Calculated properties

We ran r2SCAN meta-GGA on cubic SrTiO3 (Pm-3m) with Si on 3.7% of the Ti sites (6.2×10²⁰ cm⁻³) (periodic array of neutral dopants, at the undoped r2SCAN lattice, site symmetry m-3m) (remark: not checked against measurements) and found that its mean NN distance dNN of Si is 1.840 angstrom, its Si off-center displacement is 0.00 angstrom and its average nearest-neighbor distance of the replaced atom in the undoped crystal is 1.953 angstrom.